First-principles data

[DD-RSH-CAM] alpha-germanium telluride, Zr atom occupying a Ge lattice site (remark: this charge state isn't settled): nearest-neighbour distance dNN of Zr (neighbour: Te), charge +2 = 2.92 angstrom, Zr displacement from the ideal lattice site, charge state +2 = 0.41 angstrom, nearest-neighbour distance dNN of Zr (neighbour: Te), charge 0 = 2.75 angstrom, Zr displacement from the ideal lattice site, charge state 0 = 2.78 angstrom